{"compound": "monoclinic NaLiH4O2BrI", "space_group": "Pm", "system": "at 4 GPa", "method": "r²SCAN+D3(BJ)", "remark": "without LO-TO splitting", "top optical phonon [cm⁻¹]": 3523}
{"compound": "hexagonal Ni6CoSb", "space_group": "P-6m2", "method": "r²SCAN", "net moment [μB per atom]": 0.6}
{"compound": "K2TeBr4I2", "space_group": "I4/mmm", "method": "HSE06", "energy of formation [eV per atom]": -1.0}
{"compound": "tetragonal TaSi", "space_group": "I4_1md", "method": "LDA", "density of states within about 0.2 eV of the Fermi level [states/eV per atom]": 0.813, "mean Fermi velocity [10⁵ m/s]": 2.473}